Compound  Space group  System  Functional  Remark  Calculated minimum direct band gap [eV]
CdZnS2  P3m1, trigonal  -  HSE06@PBE  -  2.429
RbAsF6  R-3, rhombohedral  -2.4% uniaxial strain along [0001]  PBE+D3  doubtful: this method may have relaxed the cell to another structure than the given one  4.550
AsSI  Pnma, orthorhombic  -2% biaxial strain in the (001) plane  r²SCAN+D3(BJ)  -  1.788
NaCuH2S2  Pccm, orthorhombic  +0.5% biaxial strain in the (010) plane  r2SCAN meta-GGA  -  2.082
Ge2Ga2O5  P-3m1, trigonal  -  HSE06 hybrid DFT  -  1.842
KLiNb2O6  R32, rhombohedral  -  HSE06@PBE  -  3.826
ilmenite-type MnGeO3  R-3, rhombohedral  -3.6% uniaxial strain along [0001]  GGA-PBEsol  -  1.011
ZnCd3Te4  P-43m, cubic  -2.4% uniaxial strain along [110]  HSE03  -  1.626